First-principles data

Mo3Pt2N (P4132), (001) surface, 8.5 Å film
functional: DFT (PBEsol)
calculated electronic band gap: 0.00 eV

SrAgAl6 (P4/mmm), Cu substituting for Ag, 1 in 4
functional: PET-OMAD-S (machine-learned potential)
substitution energy: -0.29 eV

Co2PtPdGe2 (#99), neutral Co_Pd, 24 atoms per supercell, pure elements as reference
functional: r²SCAN+rVV10
formation enthalpy: 0.70 eV

ordered Ga0.8Al0.2As (#8), neutral As_Ga (site 4 of 4), 30-atom supercell
functional: HSE06@PBE
calculated maximum gap around the Fermi energy: 0.787 eV
calculated HOMO-LUMO energy gap ΔEHL: 0.787 eV
lab value: Ga0.8Al0.2As (alloy, F-43m): band gap = 1.76 eV (film, low temperature, -400 mV bias, photocurrent onset)

ZnIn2S2Se2 (P1), Cu substituting for Zn, 1 in 5
functional: DFT (r2SCAN)
cell spin magnetic moment: 1 μB
largest atomic spin magnetic moment: 0.331 μB

Ag2GeTe3 (#36)
functional: SevenNet-0 (machine-learned potential)
Debye temperature derived from elastic moduli: 114.8 K

KNi2Te2 (Fmmm)
functional: DFT (PBEsol)
calculated electronic band gap: 0.00 eV

Mg2TaPt3 (P4/mmm), (110) surface, 8.1 Å film
functional: HISS
remark: doubtful: it includes the strain energy of another functional's geometry
surface formation energy: 1.97 J/m2

CrMo3 (#223), neutral V_Mo, 32-atom supercell
functional: DFT (PBEsol)
DOS within ~0.4 eV of EF: 0.852 states/eV per atom

PtSTe (#12)
functional: r²SCAN+D3(BJ)
DOS within ~0.4 eV of EF: 0.260 states/eV per atom

Rb2GeClBr3 (Immm), (100) surface, 10.3 Å film
functional: hybrid DFT (HSE06)
calculated direct gap Eg,dir: 2.215 eV

cubic V2ZrO7 (#205), In_Zr, sublattice concentration 1/4
functional: DFT (r2SCAN)
cell spin magnetic moment: 1 μB
largest atomic spin magnetic moment: 0.065 μB

IrY2Si (#38)
functional: PET-OMat-S (machine-learned potential)
atomic volume: 22.0 A^3/atom

TiNb2HfO8(010) surface (#44), film 10.1 angstroms in thickness
functional: DFT (r2SCAN)
DOS within ~0.2 eV of EF: 0.351 states/eV per atom

PbMg4P2As2 (#123)
functional: r²SCAN+rVV10
DOS within ~0.4 eV of EF: 0.482 states/eV per atom

ScYCTe(11-20) surface (#186), film 9.2 angstroms in thickness
functional: PET-OMAD-S (machine-learned potential)
surface formation energy: 1.17 J/m2

AlCuPt(11-20) surface (#164), film 4.2 angstroms in thickness
functional: DFT (r2SCAN)
vacuum work function: 4.78 eV

Cr2Y2CSi2 (#12)
functional: SevenNet-0 (machine-learned potential)
B0: 119 GPa

Pd3Ca2Sb4 (#139), neutral V_Sb (next to 2 Pd), 36 atoms per supercell, pure elements as reference
functional: rev-vdW-DF2
remark: doubtful: it includes the strain energy of another functional's geometry
formation enthalpy: 0.88 eV

Ba4SnGeP4 (P21)
functional: PET-MAD-S 1.6 (machine-learned potential)
atomic volume: 31.0 A^3/atom

NbTa2TiC4 (#123), neutral Ta_Nb, 32-atom supercell
functional: DFT (PBEsol)
DOS within ~0.4 eV of EF: 0.313 states/eV per atom

Sc3TeSe (P21/m), (010) surface, 5.8 Å film
functional: DFT-LDA
remark: doubtful: the cell's symmetry or starting geometry may have kept it from a lower structure
vacuum work function: 3.00 eV

PtPdAl (Pnma), Hg substituting for Al, 1 in 8
functional: hybrid DFT (HSE06)
DOS within ~0.4 eV of EF: 0.269 states/eV per atom

Ga6YCa2(10-10) surface (#191), film 12.7 angstroms in thickness
functional: DFT-LDA
surface formation energy: 1.23 J/m2

Y10In3Te3 (P-62m), neutral In vacancy, 32-atom cell, from the pure elements
functional: DFT (PBEsol)
formation enthalpy: 2.78 eV

PbInClI2 (#63), two-dimensional structure, 2 layers thick
functional: SOGGA
effective mass of electrons: 0.53 m_0

Zn4Pt2Ba(100) surface (#136), film 7.9 angstroms in thickness
functional: DFT (r2SCAN)
mean distance to the closest neighbouring atom: 2.607 Å
distance between the top and bottom atomic planes of the slab: 7.765 Å
min. internuclear distance: 2.460 Å

MoW2Ta3 (#65), neutral Ta_W (site 2 of 3), 36 atoms per supercell, pure elements as reference
functional: hybrid DFT (HSE06)
remark: doubtful: it includes the strain energy of another functional's geometry
formation enthalpy: 0.29 eV

Hf5TiC3N3 (P3m1), neutral N vacancy (site 3 of 3), 36-atom cell
functional: DFT (r2SCAN)
mean radial shift ⟨Δr⟩ of the defect's first neighbours (negative if inward): 0.058 Å
maximum host-atom displacement: 0.078 Å

Ge8SeS3Te4, two-dimensional structure
functional: DFT-LDA
remark: doubtful
ionization potential: 4.36 eV

Pt3Hf2Se5Te5 (#8), As_Se (site 1 of 5), sublattice concentration 1/10
functional: r²SCAN+D3(BJ)
cell parameter a: 32.21 Å
b lattice parameter: 3.815 Å
cell parameter along the c axis: 6.310 Å
⟨dNN⟩ (dopant site, 3-fold coordination): 2.517 Å
relative change in volume per atom: -0.520 %

Pb2BaBr3I3 (#174)
functional: DFT-LDA
remark: doubtful: it includes the strain energy of another functional's geometry
ΔE_mix vs. P-62m BaBrI and P-62m PbBrI: 8.462 meV/atom